Calculated properties

LDA run on monoclinic ZrO2 (P21/c), (010) surface, 5.2 Å film (remark: doubtful: it includes the strain energy of another functional's geometry) finished: surface energy = 2.56 J/m^2; vs lab value: ZrO2 (monoclinic, P21/c): mean surface energy = 3.4 J/m² (surface enthalpy, anhydrous surface, averaged over facets, calorimetry on nanoparticles)
PET-MAD-S 1.6 (machine-learned potential) run on Li2PdGa (F-43m), (110) surface, 8.5 Å film finished: surface energy = 0.96 J/m^2
revPBE run on rock-salt CeS(110), thickness t = 5.9 Å (remark: doubtful: it includes the strain energy of another functional's geometry) finished: surface energy = 1.04 J/m^2
PBEsol run on trigonal SnSi2CGe2(11-20) (P3m1), thickness t = 5.7 Å (remark: doubtful: the cell's symmetry or starting geometry may have kept it from a lower structure) finished: surface energy = 1.13 J/m^2
PBE run on Ag(001), thickness t = 16.0 Å (remark: doubtful: it includes the strain energy of another functional's geometry) finished: surface energy = 0.76 J/m^2; vs lab value: Ag (Fm-3m): mean surface energy = 1.086 J/m²
SevenNet-l3i5 (machine-learned potential) run on CoNi (R-3m), (10-10) surface, 4.9 Å film finished: surface energy = 2.44 J/m^2
MACE-MPA-0 (machine-learned potential) run on trigonal Au3In2Ga4(0001) (P-3m1), thickness t = 10.8 Å finished: surface energy = 0.46 J/m^2
PBE run on hcp Zn (P63/mmc), (0001) surface, 12.3 Å film finished: surface energy = 0.33 J/m^2; vs lab value: surface energy = 0.575 J/m² (hcp, single crystal, (0001) face, cleavage)